Simulation summary

crystal & symmetry & system & functional & remark & harmonic average of the effective mass of holes over crystal directions [m₀] \\
\hline
Ta2O5 & Cm & - & r2SCAN meta-GGA & - & 2.232 \\
Be₂YN₂Cl & P6̄m2 & +1.6% biaxial strain in the (0001) plane & DFT-LDA & doubtful & 1.371 \\